Calculated properties

According to r²SCAN, ZrSiC2 (P63mc) (remark: doubtful: it includes the strain energy of another functional's geometry) has a formation energy of -0.1 eV/atom.
At the r²SCAN level, monoclinic Mg<sub>4</sub>HfTiO<sub>8</sub> (C2/m) shows a formation energy of -3.2 eV/atom.